Computed values

formula  space group  method  shear modulus [GPa]  Young's modulus [GPa]  Poisson ratio  density [g/cm³]  hydrostatic bulk modulus [GPa]  universal anisotropy index
CaGa2S4  Cccm, #66  r2SCAN meta-GGA  26.2  65.6  0.25  3.29  41.9  0.97